Calculated properties

(0001) Gd2Co7-type La<sub>2</sub>Ni<sub>7</sub> surface by r2SCAN meta-GGA -> work function 2.73 eV
(120) BaMg<sub>2</sub>Au<sub>3</sub> surface in Cmcm, no. 63 by r2SCAN meta-GGA -> work function 3.16 eV
Zr3Pd4 in R-3, (11-20) surface by r²SCAN+rVV10 -> work function 4.04 eV
(11-26) Pb<sub>3</sub>Se<sub>4</sub> surface in R-3m, no. 166 by r²SCAN+rVV10 -> work function 4.76 eV
(310) CsCl-type CdO surface by r2SCAN meta-GGA -> work function 4.92 eV
(010) Ti<sub>3</sub>CN<sub>2</sub> surface in Immm, no. 71 by r2SCAN meta-GGA -> work function 3.11 eV
RuH in Fm-3m, (311) surface by r2SCAN meta-GGA -> work function 5.56 eV
(011) Hf<sub>3</sub>AlN surface in Cmcm, no. 63 by r2SCAN meta-GGA -> work function 3.76 eV
Zr4N in Cmce, (221) surface by r2SCAN meta-GGA -> work function 3.72 eV
Sc4RhIn3 in P4/mmm, (110) surface by r2SCAN meta-GGA -> work function 3.84 eV
(210) FeCoSi surface in Pnma, no. 62 by r2SCAN meta-GGA -> work function 4.68 eV
LaAu4 in I4/mmm, (211) surface by r2SCAN meta-GGA -> work function 4.14 eV
(110) OsGe<sub>2</sub> surface in C2/m, no. 12 by r2SCAN meta-GGA -> work function 4.78 eV
(105) Co<sub>2</sub>Pt<sub>3</sub> surface in I4/mmm, no. 139 by r2SCAN meta-GGA -> work function 5.15 eV
(51-1) Ag<sub>8</sub>Zn<sub>2</sub>Ga surface in C2/m, no. 12 by r2SCAN meta-GGA -> work function 4.55 eV
CaSc4Au5 in P4/mmm, (110) surface by r2SCAN meta-GGA -> work function 3.49 eV